DFT results

Q: What does transition-state theory on rev-vdW-DF2//r2SCAN+rVV10 give for the etch step (*Si)3SiF + H2O(g) → (*Si)3Si(OH) + HF(g) (H2O replacing F) on F-Si(111) surface with each top Si atom singly terminated (1.15 nm² supercell) (remark: r2SCAN+rVV10 missed its lab check on barriers)?
A: The log₁₀ of the barrier-crossing rate (s⁻¹ per free site) from the gas phase at 25 °C and 1 Torr is -7.6, the log₁₀ of the barrier-crossing rate (s⁻¹ per free site) from the gas phase at 250 °C and 1 Torr is -3.5, the log₁₀ of the barrier-crossing rate (s⁻¹ per free site) from the gas phase at 600 °C and 1 Torr is -1.2, the log base 10 of the per-second reaction rate constant of the adsorbed species at 25 °C is -0.7 and the log base 10 of the per-second reaction rate constant of the adsorbed species at 250 °C is 4.4.